Compound, Space group, System, Method, Remark, Result
In2AlAs2Sb, Imm2, "(010) surface, 8.6 Å film", DFT (LDA), -, conduction band minimum below the vacuum level 4.23 eV
RuNi, P4/mmm, "(110) surface plane, 5.5 Å slab", PW91, -, density of states within about 0.2 eV of the Fermi energy 1.671 states/eV per atom
InGaAlAs3, P3m1, "Sn_In center, 1 of 4 replaced", DFT (LDA), doubtful: it includes the strain energy of another functional's geometry, substitution energy 0.81 eV
Li2CaSiO4, I-42m, "(100) surface, 10.0 Å film", DFT-r2SCAN, -, conduction band minimum below the vacuum level 2.69 eV
orthorhombic MnP, -, "(001) surface plane, 5.8 Å slab", DFT-PBE, -, density of states within about 0.2 eV of the Fermi energy 0.806 states/eV per atom; spin polarization near EF -34.85 %; maximum site-projected spin moment 2.341 μ_B
Mo4SSeTe6, Pm, "v_Te^{0} center (site 3 of 6), 24 atoms/cell", rev-vdW-DF2, -, theoretical energy gap between occupied and unoccupied states 0.000 eV
W2MoSi6, C2/m, "(100) surface plane, 3.9 Å slab", MACE-MPA-0 (machine-learned potential), -, surface energy γ 2.08 J/m^2
ordered Si0.5Ge0.25Sn0.25, P3m1, "(11-20) surface plane, 8.2 Å thick hydrogen-passivated film", DFT-PBE, -, ionization energy 4.76 eV
Ta2VSi6, C222, "(001) surface plane, 6.5 Å slab", DFT-PBEsol, -, vacuum work function 4.13 eV
Ce2YO3, P-3m1, -, DFT-r2SCAN, doubtful, density of states within about 0.4 eV of the Fermi energy 1.116 states/eV per atom
zinc-blende Sn0.5Ge0.5, -, "(110) surface plane, 8.6 Å thick hydrogen-passivated film", DFT-PBEsol, -, theoretical Eg^dir 0.794 eV
AgCoO2, R-3m, "(11-20) surface, 7.1 Å film", DFT (LDA), -, vacuum work function 4.90 eV